Calculated properties

zirconium(IV) silicate (ZrSiO4) [Cmmm, orthorhombic]; WC; lowest ω_opt(Γ) (< 0 if imaginary): 119.3 cm-1